Formula, System, Functional, Highest force resisting detachment of SiF from the surface [eV/Å], SiF displacement along the outward normal at peak force [angstrom], Ejection angle from the surface normal as the SiF clears the surface [degrees], in-plane translational energy of SiF on leaving the surface [eV], Internal kinetic energy of SiF at the moment of escape [eV], Slab kinetic energy as SiF clears the surface [eV]
"Si(111), with one Cl on each top Si atom, then modified (Cl replaced by F: 7.8 per nm²)", "recoil ejection of SiF from the surface, kick along the outward normal to the group SiF as a whole, which has 3 Si-Si bonds to the surface and whose Si lies 1.61 Å below the highest atom, 1.15 nm² cell at 0 K, one trajectory after a recoil of 7.584 eV", r2SCAN molecular dynamics, 4.63, 1.11, 1, 0.00, 0.03, 0.70